We ran PET-OMAD-S (machine-learned potential) on Ti₂AlN (titanium aluminum nitride) (space group P6₃/mmc) (ε_biax = +1.2% in the (0001) plane) and found that its volume is 13 A^3/atom. We ran PBEsol on CdZn₂SSe₂ (space group I4̄m2) (with the lattice vectors of MgZn₂SSe₂) and found that its m_e* is 0.10 m0.